Calculated properties

| crystal | symmetry | system | theory | remark | result |
|---|---|---|---|---|---|
| Cd1 O3 Zn2 | Cc, #9 | neutral Cd-site vacancy, supercell size: 36 atoms | r²SCAN | - | net spin moment of the cell 1.993 μB; largest spin moment on one atom 0.273 μB |
| La3 O6 Sc1 | Cmc21, #36 | H dopant on an O site (site 1 of 4), sublattice concentration 1/24 | r²SCAN | - | net spin moment of the cell 1 μB; largest spin moment on one atom 0.103 μB |
| Ca2 Mg1 O3 | Immm, #71 | P dopant on an O site (site 2 of 2), sublattice concentration 1/15 | PBEsol | - | net spin moment of the cell 1 μB; largest spin moment on one atom 0.381 μB |
| barium aluminum niobate | P4/mmm, #123 | neutral Nb-site vacancy, supercell size: 40 atoms | MS2 | - | net spin moment of the cell 5 μB; largest spin moment on one atom 0.544 μB |
| As1 In4 P3 | I212121, #24 | neutral As-site vacancy, supercell size: 32 atoms | r²SCANh | doubtful | net spin moment of the cell 0.250 μB; largest spin moment on one atom 0.035 μB |
| Ba4 Hf1 O6 | R-3c, #167 | La dopant on a Ba site (6-fold site), sublattice concentration 1/16 | r²SCAN | doubtful | net spin moment of the cell 0.001 μB; largest spin moment on one atom 0.000 μB |
| O5 Si1 W1 | C2/c, #15 | Sb dopant on a Si site, sublattice concentration 1/4 | r²SCAN | - | net spin moment of the cell 1 μB; largest spin moment on one atom 0.106 μB |
| Br5 K2 Ni1 | P4/mmm, #123 | S dopant on a Br site (5-fold site), sublattice concentration 1/20 | HISS | doubtful: the cells may differ in a second way, such as a distortion that only some of them made, so their differences needn't come from the stated change | net spin moment of the cell 3.994 μB; largest spin moment on one atom 1.313 μB |
| Zr2TiS6 | P-3m1 | neutral Ti vacancy, 36-atom cell | BEEF-vdW | doubtful: the moment doesn't fit the electron count, so bands are partly filled on this k-mesh | net spin moment of the cell 0.668 μB; largest spin moment on one atom 0.094 μB |
| O2 Pd1 Ra1 | Cmcm, #63 | P dopant on an O site, sublattice concentration 1/16 | PBEsol | doubtful: the moment doesn't fit the electron count, so bands are partly filled on this k-mesh | net spin moment of the cell 0.756 μB; largest spin moment on one atom 0.151 μB |
| B-tantalum(V) oxide | - | Ir dopant on a Ta site, dopant: Ir, 25% | mBEEF | - | net spin moment of the cell 1.998 μB; largest spin moment on one atom 1.055 μB |
| lutetium vanadate | C2/c, #15 | Se dopant on a vanadium site, sublattice concentration 1/4 | PBEsol+U | - | net spin moment of the cell 1 μB; largest spin moment on one atom 0.269 μB |
| Gd1 K1 S2 | R-3m, #166 | N dopant on a S site, dopant: N, 3.85% | r²SCAN | - | net spin moment of the cell 90 μB; largest spin moment on one atom 7.001 μB |
| Se6 V1 Zr2 | - | Br dopant on a Se site in a sheet, sublattice concentration 1/24 | PBEsol | doubtful | net spin moment of the cell 5.388 μB |
| F6 Ga1 In1 Mn1 | P312, #149 | neutral H interstitial, supercell size: 27 atoms | PBEsol | - | net spin moment of the cell 14 μB; largest spin moment on one atom 4.291 μB |
| β-iron disilicide | - | Ir dopant on a Si site (site 2 of 2), sublattice concentration 1/16 | optB88-vdW | - | net spin moment of the cell 0.980 μB; largest spin moment on one atom 0.457 μB |